[HSE] 4H-carborundum, Ti(Si)–F(i) complex, ground-state configuration in each charge state (remark: not checked against measurements): relaxation volume for q = -1, E_F at the VBM = 13.9 Å^3, trace of the relaxation volume tensor for q = -1, E_F at the CBM = 13.5 Å^3, strain derivative of the defect formation energy, dE_f/dε, for biaxial tension in the (001) plane, q = -1, E_F at the VBM = -335 meV/%, dE_f/dε for uniaxial stress ∥ [100] (ε > 0 in tension, q = -1, E_F = E_VBM, min. over orientations) = -136 meV/%, formation energy change per unit tensile strain under [100] uniaxial stress, highest value over orientations, q = -1, E_F at the valence band maximum = -126 meV/%
[RPBE on r²SCAN+rVV10 geometries] 1T-TiS2 monolayer, free-standing, with one top-side S point vacancy and one Pb atom (remark: the same calculation in r2SCAN+rVV10 missed its lab check): E_ads at the most favorable site, referenced to the isolated atom, positive for binding = 2.53 eV, E_TS (through-sheet penetration, free atom = 0) = 1.13 eV, energy at the most stable site relative to an adatom on the pristine sheet = 0.23 eV, saddle-point energy for permeation through the sheet, relative to an adatom on the pristine sheet = 3.89 eV
[HSE06 (relaxed in HSE06)] amorphous indium gallium zinc oxide (In:Ga:Zn = 5:1:6 in atomic ratio) with interstitial oxygen, at a site where it rests at charge 0 as a peroxide ion, with O bonded to In at 2.17 Å, Zn at 2.21 Å, In at 2.55 Å, and O bonded to In at 2.13 Å, In at 2.38 Å, In at 2.41 Å, Fermi level at the conduction band minimum, against ½O2 (remark: a learned potential made the glass; not checked against measurements, and a related check on crystals missed; one site in one model; a lower form of another sort isn't counted): E^f (q = -1) = 0.21 eV
[RPBE//rev-vdW-DF2] SiH3CH3 adsorbed on Si-terminated CoSi2(111) precovered with 1.8 PF3 per nm², 1.12 nm² cell (remark: the same calculation in rev-vdW-DF2 missed its lab check on clean surfaces): ΔE_ads (negative for stable adsorption) = 0.14 eV, ΔΔE_ads vs. clean surface (positive = weaker binding) = 0.00 eV
[LAK on r²SCAN geometries] amorphous In-Ga-Zn oxide (In:Ga:Zn = 3:1:1), O atom (bonded to 2 In, 1 Ga and 1 Zn; 2.96 Å from the defect) at an O vacancy with one H 3.9 Å away (charge -1; as H on metal; the missing O was bonded to 2 In and 1 Zn; the metals nearest to the vacant site are Ga at 1.1 Å, Zn at 1.8 Å, Zn at 2.0 Å, In at 3.3 Å and Zn at 3.4 Å) (remark: such values missed their lab check; a learned potential made the glass; it may ionize in a larger cell; metals trap two of the electrons, and in HSE06 such forms are almost never as stable as charge +1): NQCC C_Q for ¹⁷O = -3.01 MHz
[HSE] monoclinic hafnium dioxide (#14), Nb(Hf)–Si(Hf) complex, net spin moment: 0 μB for charge +1, 1 μB for charge 0: configuration coordinate displacement ΔQ for the +1/0 transition = 1.42 amu^½ Å, maximum displacement of any atom between the q = +1 and q = 0 geometries = 0.11 Å
[optB86b-vdW on r²SCAN geometries] V2AlC (P63/mmc), Au on C's site (remark: not checked against measurements): solution energy of Au relative to bulk Au and diamond = 7.03 eV
[r²SCAN ΔSCF] amorphous In-Ga-Zn-O (In:Ga:Zn = 1:1:2), In atom (with a share of the trapped electrons; neighbours O at 2.12, 2.16, 2.30 and 2.32 Å; nearest metal Ga at 2.66 Å; 1.63 Å from the defect) at an O vacancy holding one H (charge -1; as H on metal; the missing O was bonded to 1 In, 1 Ga and 2 Zn; nearest metals In at 1.6 Å, Ga at 1.6 Å, Zn at 2.5 Å, Ga at 2.9 Å and Zn at 2.9 Å) (remark: not checked against measurements; a learned potential made the glass; metals trap two of the electrons, and in HSE06 such forms are almost never as stable as charge +1; without the cell's charged background, about 0.2 eV higher per unit of positive charge): In 3d core-level binding energy shift relative to the In average in the defect-free film = -0.41 eV
[r²SCAN+rVV10] substrate-free ZrO2 film 6 cation layers thick, cut parallel to the (001) plane of the monoclinic P21/c crystal, 2×1 cell, bare, 1 Ca and 1 V_O per 54 Å² cell with Ca substituted for Zr, dopants in the middle layers (remark: not checked against measurements; the doped film is only metastable): ⟨ECoN⟩ of Ca = 5.8, mean Ca bond distance = 2.313 Å, avg. Ca partial charge (Bader) = 1.59 e, minimum distance r_min from Ca to the O vacancy site = 2.55 Å, change in bond vectors far from the dopant atoms (mean) = 0.11 Å
[rev-vdW-DF2] the reaction Al(iPr-amd)I2* → AlI2* + iPr-amd* on Al/Cu-terminated η2-CuAl(001) (axes b < c < a), iPr-amd: N,N'-diisopropylacetamidinate (remark: this method missed its lab check): activation energy (E_a) relative to the adsorbed reactant state = 0.42 eV, transition-state energy referenced to the vapour-phase reactant = -1.57 eV
[CCSD(T)//ωB97X-D3(BJ)] gas-phase ion-pair formation e⁻ + Ni(CO)2(CNMe) → Ni(CO)(CNMe)⁻ + CO⁺ + e⁻, CNMe: methyl isocyanide (remark: not checked against measurements; some of this molecule's thresholds have a large triples correction; spin-contaminated): minimum energy thermochemically required for the reaction at 0 K = 15.22 eV
[PBE0-D3(BJ)//ωB97X-D3(BJ)] gas-phase addition Nb((CH3)3CN)(N(CH3)2)3 + SiH2Cl2 -> Nb(SiH2ClNC(CH3)3)(N(CH3)2)3Cl (remark: not checked against measurements): ΔH_r(T = 298 K) = -85.6 kJ mol⁻¹